Computed values

crystal	symmetry	system	method	result
praseodymium trihydride	I4/mmm, No. 139	-	r²SCAN	Fermi surface complexity factor at 600 K for an electron concentration of 10²⁰ cm⁻³ 9.5; Nv*K* for holes (p = 10²⁰ cm⁻³, T = 600 K) 2.8; ratio of best-axis to polycrystalline power factor (n-type) 1.52
Li4CaBi2	R-3m	temperature: 600, doping: 20	r²SCAN	Fermi surface complexity factor at 600 K for an electron concentration of 10²⁰ cm⁻³ 5.3; best-to-worst-axis S²σ ratio at 600 K, at the electron concentration that maximises the best-axis S²σ 2.0; Nv*K* for holes (p = 10²⁰ cm⁻³, T = 600 K) 1.6; p-type PF_best/PF_worst at 600 K and the optimal doping for the best axis 1.2; two-signed Seebeck coefficient S (T = 600 K) 0 uV/K